Calculated properties

formula	symmetry	system	method	remark	substitution energy E$_{sub}$ [eV]
LuTaO$_{4}$	P2/c, monoclinic	S$_{O}$ center (4-fold site), 1/16 substitution	GGA-PBEsol	-	4.25
SbS$_{2}$	C2/m, monoclinic	Bi$_{Sb}$ center (site 2 of 2), 1/12 substitution	rVV10	-	-0.24
PtCu3	Pm-3m	Mo substituting for Pt, 1 in 8	r2SCAN+SOC	-	2.51
CdI2-type SiS2	P-3m1	Rh substituting for Si, 1 in 9	GGA-PBEsol	doubtful: it includes the strain energy of another functional's geometry	0.44
B11 TiAu	P4/nmm	Rh substituting for Au, 1 in 16	r2SCAN+SOC	doubtful: it includes the strain energy of another functional's geometry	-0.09
Ca$_{2}$AlGeP	P-1, triclinic	In$_{Al}$ center, 1/6 substitution	r2SCAN+SOC	doubtful: it includes the strain energy of another functional's geometry	0.53
L12 PdCu$_{3}$	Pm-3m, cubic	Bi$_{Cu}$ center, 1/24 substitution	PET-OMat-S (machine-learned potential)	-	0.70
AuO	I41/a	S substituting for O, 1 in 16	HSE	-	0.10
Pd$_{2}$Si	P31m, trigonal	As$_{Si}$ center (site 2 of 2), 1/9 substitution	rMS-RPBEl	doubtful: it includes the strain energy of another functional's geometry	0.64
Co$_{2}$Al$_{5}$	P6$_{3}$/mmc, hexagonal	Pd$_{Al}$ center (next to 6 Al and 6 Co), 1/20 substitution	MS0	doubtful: it includes the strain energy of another functional's geometry	0.01
PdAl$_{2}$	Pnma, orthorhombic	Cd$_{Al}$ center (10-fold site), 1/16 substitution	HSE	-	0.43
Cd$_{2}$HgSSe$_{2}$	P3m1, trigonal	Sb$_{Se}$ center (next to 1 Cd and 3 Hg), 1/8 substitution	GGA-PBEsol	-	1.36
InGa7Te3Se5	P3m1	P substituting for Se (site 3 of 5), 1 in 15	r2SCAN+D4	-	1.42
AlB2-type ScB$_{2}$	P6/mmm, hexagonal	Ca$_{Sc}$ center, 1/8 substitution	PET-OMAD-S (machine-learned potential)	-	2.78
AgZnBi	C2/m	Cu substituting for Zn, 1 in 8	HSE	-	0.06
Ca$_{4}$BiTe$_{2}$Br	I4/mmm, tetragonal	Sb$_{Te}$ center, 1/10 substitution	GGA-PBEsol	-	1.98
Sc$_{2}$RuAgC	P4/mmm, tetragonal	B$_{C}$ center, 1/6 substitution	HSE	-	0.93
Ta$_{3}$WCu$_{4}$Al$_{4}$	Cm, monoclinic	Hf$_{Ta}$ center (next to 7 Al, 5 Cu, 1 Ta and 3 W), 1/9 substitution	HSE	-	-0.09
Hf2Ni2AlSb	Fdd2	Nb substituting for Hf, 1 in 8	r²SCAN	-	1.16
4Hc-TaSe$_{2}$	-	Cd$_{Ta}$ center (site 1 of 2), 1/12 substitution	HSE06+D3(BJ)	doubtful: it includes the strain energy of another functional's geometry	3.39
Y$_{3}$ZrAs$_{4}$	Cmmm, orthorhombic	Sb$_{As}$ center (next to 4 Y and 2 Zr), 1/16 substitution	r2SCAN+SOC	doubtful: it includes the strain energy of another functional's geometry	1.16
Hf$_{3}$Ti$_{2}$Ge$_{3}$	P6$_{3}$/mcm, hexagonal	Pb$_{Ge}$ center, 1/12 substitution	SevenNet-l3i5 (machine-learned potential)	-	1.85
fergusonite YNbO$_{4}$	-	Ba$_{Nb}$ center, 1/4 substitution	HSE	doubtful: it includes the strain energy of another functional's geometry	9.07
skutterudite RhAs$_{3}$	-	Co$_{Rh}$ center, 1/8 substitution	mBEEF	doubtful: it includes the strain energy of another functional's geometry	0.85
Sc2Rh5CuB2	P4/mbm	Ni substituting for Cu, 1 in 4	MS1	doubtful: it includes the strain energy of another functional's geometry	0.26
ordered MoSe$_{1.5}$Te$_{0.5}$	P-6m2, hexagonal	Br$_{Te}$ center, 1/6 substitution	DFT-LDA	doubtful: it includes the strain energy of another functional's geometry	-0.12
D0c Pt$_{3}$Al	-	Ga$_{Al}$ center, 1/8 substitution	optB88-vdW	doubtful: it includes the strain energy of another functional's geometry	1.11
LaYCu$_{2}$O$_{2}$Te$_{2}$	P4mm, tetragonal	As$_{Te}$ center (site 1 of 2), 1/8 substitution	HSE	doubtful: it includes the strain energy of another functional's geometry	1.04
Lu$_{2}$Si$_{2}$O$_{7}$	P2$_{1}$/m, monoclinic	P$_{O}$ center (site 5 of 5), 1/28 substitution	GGA-PBEsol	-	7.48
Hf$_{2}$Zr$_{2}$NbN$_{5}$	I4mm, tetragonal	P$_{N}$ center (next to 4 Hf and 2 Zr), 1/25 substitution	r²SCAN	doubtful: two programs disagree under PBEsol	3.45
Cu2CdSiSe4	Pmn21	Sn substituting for Si, 1 in 4	r²SCAN	-	0.36
Pb$_{2}$CdSeTe$_{2}$	P-3m1, trigonal	Sb$_{Te}$ center, 1/8 substitution	SCAN	doubtful: it includes the strain energy of another functional's geometry	1.43